DFT results

r²SCAN+rVV10 and r²SCAN run on tetragonal SrGaAlSe₄ [P4/nbm] finished: mean longitudinal polar phonon = 27 meV
r2SCAN meta-GGA run on orthorhombic lithium arsenate [Pmn2₁] finished: mean longitudinal polar phonon = 87 meV